Calculated properties

At the r2SCAN+U level, Co2Mn3O8 [Pmn2_1] shows an electron density of states mass of 3.0 m_e, an effective density of conduction states at 300 K of 1.3e+20 per cm³, a distance to the next conduction band of its spin of 0.00 eV, a distance to the conduction bottom of the other spin of 0.60 eV, a hole mass of 9.2 m_e and a hole density of states mass of 7.7 m_e.
According to r2SCAN, BaSrCe2O6 [P2_1/m] has an electron density of states mass of 43 m_e, an effective density of conduction states at 300 K of 7.2e+21 per cm³, a distance to the next conduction band of 0.00 eV, a hole mass of 2.6 m_e, a hole density of states mass of 3.9 m_e and an effective density of valence states at 300 K of 1.9e+20 per cm³.
At the r2SCAN level, In2SnMoO8 [Cmmm] shows an electron density of states mass of 0.85 m_e, an effective density of conduction states at 300 K of 2e+19 per cm³, a distance to the next conduction band of 1.35 eV, a hole mass of 2.0 m_e, a hole density of states mass of 1.9 m_e and an effective density of valence states at 300 K of 6.7e+19 per cm³.
According to r2SCAN, Ce6TiSi2S14 [P3] has an electron density of states mass of 2.3 m_e, an effective density of conduction states at 300 K of 8.9e+19 per cm³, a distance to the next conduction band of its spin of 0.02 eV, a distance to the conduction bottom of the other spin of 0.27 eV, a hole mass of 9.1 m_e and a hole density of states mass of 5.0 m_e.
At the r2SCAN+rVV10 level, C7H18N2O6 [P21] shows an electron density of states mass of 17 m_e, an effective density of conduction states at 300 K of 1.8e+21 per cm³, a distance to the next conduction band of 0.00 eV, a hole density of states mass of 19 m_e, an effective density of valence states at 300 K of 2.1e+21 per cm³ and a distance to the next valence band of 0.00 eV.
According to r2SCAN, Cs2Ca2Si3O9 [Pc] has an electron density of states mass of 0.49 m_e, an effective density of conduction states at 300 K of 8.5e+18 per cm³, a distance to the next conduction band of 1.09 eV, a hole mass of 22 m_e, a hole density of states mass of 19 m_e and an effective density of valence states at 300 K of 2e+21 per cm³.
At the r2SCAN+rVV10 level, C7H10AgN3O3 [P-1] shows an electron density of states mass of 7.8 m_e, an effective density of conduction states at 300 K of 5.5e+20 per cm³, a distance to the next conduction band of 0.20 eV, a hole mass of 11 m_e, a hole density of states mass of 6.3 m_e and an effective density of valence states at 300 K of 4e+20 per cm³.
According to r2SCAN, Al2AsS4 [P4/nnc] has an electron density of states mass of 5.9 m_e, an effective density of conduction states at 300 K of 3.6e+20 per cm³, a distance to the next conduction band of 0.00 eV, a hole mass of 2.9 m_e, a hole density of states mass of 6.6 m_e and an effective density of valence states at 300 K of 4.3e+20 per cm³.